Formula  Case  Functional  Remark  Result
KTaO$_3$ (perovskite)  (001) film at +1% biaxial strain, space group Amm2  DFT (LDA)  not checked against measurements  strain-induced energy change ΔE from the zero-stress state 20.0 meV per formula unit; average biaxial stress (+ tensile, − compressive) 4.7 GPa
CaTiO$_3$ (perovskite)  (110) film at +2% biaxial strain, space group Pna21  DFT (LDA)  not checked against measurements  strain-induced energy change ΔE from the zero-stress state 31.1 meV per formula unit; average biaxial stress (+ tensile, − compressive) 4.8 GPa
TiO$_2$ in its rutile form  (001) film at +1% biaxial strain, space group P42/mnm  DFT (LDA)  not checked against measurements  strain-induced energy change ΔE from the zero-stress state 7.6 meV per formula unit; average biaxial stress (+ tensile, − compressive) 3.8 GPa
perovskite KNbO3  (001) film at -3% biaxial strain, space group P4mm  DFT-PBEsol  not checked against measurements  strain-induced energy change ΔE from the zero-stress state 74.7 meV per formula unit; average biaxial stress (+ tensile, − compressive) -7.5 GPa
rutile TiO$_2$ supercell (8 formula units) with 1 Ge substituting for Ti  (110) film clamped to the lattice of RuO2, space group Cm  r2SCAN+rVV10  not checked against measurements; for one orientation of the dopants  strain-induced energy change ΔE from the zero-stress state 98.9 meV per formula unit; average biaxial stress (+ tensile, − compressive) 7.9 GPa; ε$_{in}$-plane imposed through the basal lattice constant (tensile strain positive) -2.15 %; in-plane lattice-mismatch strain via c (negative if compressive) 5.48 %
rutile cell of 8 TiO$_2$ formula units with substitution of 1 Al for Ti and 1 F for O  lowest arrangement found, (110) film at -2% biaxial strain, space group Cm  r2SCAN+rVV10  not checked against measurements  strain-induced energy change ΔE from the zero-stress state 46.6 meV per formula unit; average biaxial stress (+ tensile, − compressive) -12.5 GPa
TiO$_2$ in its rutile form  (001) film strained 25% of the way to the lattice of IrO2, space group P42/mnm  DFT-PBEsol  not checked against measurements  strain-induced energy change ΔE from the zero-stress state 2.9 meV per formula unit; average biaxial stress (+ tensile, − compressive) -2.4 GPa; biaxial strain (positive = tensile) -0.66 %
anatase TiO2 with 1 Si for Ti in 8 formula units  (101) film at -2% biaxial strain, space group Cm  DFT-PBEsol  not checked against measurements  strain-induced energy change ΔE from the zero-stress state 21.9 meV per formula unit; average biaxial stress (+ tensile, − compressive) -5.1 GPa
rutile TiO2 with 2 Al for Ti and 1 O vacancy in 16 formula units  lowest arrangement found, (101) film strained 50% of the way to the lattice of SnO2, space group P1  DFT-PBEsol  not checked against measurements; the rutile cell can't hold a distortion that may lower it; for one orientation of the dopants  strain-induced energy change ΔE from the zero-stress state 34.5 meV per formula unit; average biaxial stress (+ tensile, − compressive) 6.7 GPa; ε$_{in}$-plane imposed through the basal lattice constant (tensile strain positive) 2.06 %; in-plane lattice-mismatch strain via c (negative if compressive) 4.75 %
perovskite CaTiO3  (001) film clamped to the lattice of LaNiO3, space group P21/m  DFT (LDA)  not checked against measurements  strain-induced energy change ΔE from the zero-stress state 0.4 meV per formula unit; average biaxial stress (+ tensile, − compressive) -0.6 GPa; biaxial strain (positive = tensile) -0.22 %
TiO$_2$ in its rutile form  (101) film strained 25% of the way to the lattice of SnO2, space group P1  r2SCAN+rVV10  not checked against measurements; its symmetry isn't settled  strain-induced energy change ΔE from the zero-stress state 9.1 meV per formula unit; average biaxial stress (+ tensile, − compressive) 3.9 GPa; ε$_{in}$-plane imposed through the basal lattice constant (tensile strain positive) 0.89 %; in-plane lattice-mismatch strain via c (negative if compressive) 2.12 %
rutile TiO$_2$ supercell (8 formula units) with 1 Si substituting for Ti  (110) film clamped to the lattice of RuO2, space group P1  r2SCAN+rVV10  not checked against measurements; for one orientation of the dopants  strain-induced energy change ΔE from the zero-stress state 131.1 meV per formula unit; average biaxial stress (+ tensile, − compressive) 11.3 GPa; ε$_{in}$-plane imposed through the basal lattice constant (tensile strain positive) -1.61 %; in-plane lattice-mismatch strain via c (negative if compressive) 6.33 %
rutile TiO$_2$ supercell (8 formula units) with 1 Ge substituting for Ti  (110) film clamped to the lattice of IrO2, space group Cm  DFT-PBEsol  not checked against measurements; for one orientation of the dopants  strain-induced energy change ΔE from the zero-stress state 152.3 meV per formula unit; average biaxial stress (+ tensile, − compressive) 8.1 GPa; ε$_{in}$-plane imposed through the basal lattice constant (tensile strain positive) -2.26 %; in-plane lattice-mismatch strain via c (negative if compressive) 7.43 %
perovskite SrTiO3 with 4 Ca for Sr in 8 formula units  one quasi-random cell, (110) film at -2% biaxial strain, space group Pm  DFT-PBEsol  not checked against measurements; the perovskite cell's tilts and polarity may come from its cation order; for one orientation of the dopants  strain-induced energy change ΔE from the zero-stress state 43.9 meV per formula unit
Ba-substituted perovskite SrTiO$_3$ (4 Ba on Sr sites per 8 formula units)  one quasi-random cell, (001) film at +3% biaxial strain, space group Ama2  DFT (LDA)  not checked against measurements; for one orientation of the dopants  strain-induced energy change ΔE from the zero-stress state 71.7 meV per formula unit; average biaxial stress (+ tensile, − compressive) 5.7 GPa
oxygen-deficient Y-doped rutile TiO$_2$ (2 Ti-site Y and 1 O vacancy in 8 f.u.)  lowest arrangement found, (110) film clamped to the lattice of SnO2, space group Imm2  r2SCAN+rVV10  not checked against measurements; for one orientation of the dopants  strain-induced energy change ΔE from the zero-stress state 14.6 meV per formula unit; average biaxial stress (+ tensile, − compressive) 4.6 GPa; ε$_{in}$-plane imposed through the basal lattice constant (tensile strain positive) 0.20 %; in-plane lattice-mismatch strain via c (negative if compressive) 2.05 %
rutile TiO$_2$ supercell (8 formula units) with 1 Sn substituting for Ti  (001) film at -2% biaxial strain, space group Immm  DFT (LDA)  not checked against measurements; functionals give different space groups  strain-induced energy change ΔE from the zero-stress state 30.0 meV per formula unit; average biaxial stress (+ tensile, − compressive) -8.1 GPa
oxygen-deficient Ga-doped rutile TiO$_2$ (2 Ti-site Ga and 1 O vacancy in 8 f.u.)  lowest arrangement found, (001) film at 0% biaxial strain, space group Cm  DFT (LDA)  not checked against measurements  strain-induced energy change ΔE from the zero-stress state 0.0 meV per formula unit; average biaxial stress (+ tensile, − compressive) 0.0 GPa
Sr$_5$Ti$_4$O$_{13}$ (Ruddlesden-Popper)  (001) film at 0% biaxial strain, space group Ccc2  DFT-PBEsol  not checked against measurements  strain-induced energy change ΔE from the zero-stress state 0.0 meV per formula unit; average biaxial stress (+ tensile, − compressive) 0.0 GPa
Ba-substituted perovskite SrTiO$_3$ (3 Ba on Sr sites per 4 formula units)  lowest arrangement found, (001) film clamped to the lattice of LaNiO3, space group P4mm  DFT-PBEsol  not checked against measurements; for one orientation of the dopants  strain-induced energy change ΔE from the zero-stress state 165.7 meV per formula unit; average biaxial stress (+ tensile, − compressive) -9.7 GPa; biaxial strain (positive = tensile) -4.29 %
BaSnO$_3$ (perovskite)  (001) film at +1% biaxial strain, space group P4/mmm  r2SCAN+rVV10  not checked against measurements  strain-induced energy change ΔE from the zero-stress state 14.1 meV per formula unit; average biaxial stress (+ tensile, − compressive) 3.2 GPa
oxygen-deficient Al-doped rutile TiO$_2$ (2 Ti-site Al and 1 O vacancy in 16 f.u.)  lowest arrangement found, (110) film at 0% biaxial strain, space group Fmm2  DFT (LDA)  not checked against measurements; for one orientation of the dopants  strain-induced energy change ΔE from the zero-stress state 0.0 meV per formula unit; average biaxial stress (+ tensile, − compressive) 0.0 GPa
CaZrO$_3$ (perovskite)  (111) film at 0% biaxial strain, space group P21/c  DFT-PBEsol  not checked against measurements  strain-induced energy change ΔE from the zero-stress state 11.7 meV per formula unit; average biaxial stress (+ tensile, − compressive) 1.6 GPa
SrHfO$_3$ (perovskite)  (001) film at -3% biaxial strain, space group I4/mcm  DFT (LDA)  not checked against measurements; its symmetry isn't settled  strain-induced energy change ΔE from the zero-stress state 117.4 meV per formula unit; average biaxial stress (+ tensile, − compressive) -7.9 GPa